At the DD-PBE0 on HSE06 geometries level, the Ti-F pair (Ti_Ga–F_O) in β-gallium oxide [C2/m] (charge +1, spin 1/2, on the O site with 3 Ga at a mean 1.91 Å and the Ga site with 6 O at a mean 2.00 Å, about C1 symmetry, nucleus: Ga with 4 O at 1.83 to 1.86 Å, 3.34 Å from the atom with the most spin) (remark: rough, as it's sensitive to the k-mesh; the isotropic part lacks core polarization) shows a ⁶⁹Ga isotropic hyperfine coupling of 36.4 MHz and a b(⁶⁹Ga) (axial hf term, A∥ = a + 2b) of 1.40 MHz.
According to PBEsol on HSE06 geometries, the Zn-Mg pair (Zn_Ga–Mg_Ga) in hexagonal gallium nitride (charge -1, spin 1/2, about C1 symmetry, nucleus: Ga with 4 N at 1.92 to 1.95 Å, 1.92 Å from the atom with the most spin, mean of 2 alike) (remark: the isotropic part lacks core polarization) has a ⁶⁹Ga isotropic hyperfine coupling of -55.5 MHz and a b(⁶⁹Ga) (axial hf term, A∥ = a + 2b) of -2.06 MHz.